non-crystalline InGaZnO₄, Zn atom (neighbours O at 1.93, 1.98, 2.07 and 2.14 Å; nearest metal Ga at 3.06 Å; 2.06 Å from the defect) at an O vacancy (charge +2; the missing O was bonded to 1 Ga and 3 Zn; nearest metals Zn at 2.1 Å, Zn at 2.1 Å, Ga at 2.1 Å, Zn at 2.3 Å and Ga at 3.1 Å) | LAK ΔSCF on r2SCAN geometries (remark: not checked against measurements; a learned potential made the glass; without the cell's charged background, about 0.2 eV higher per unit of positive charge) | Zn 2p core-level binding energy shift relative to the Zn average in the defect-free film: 0.93 eV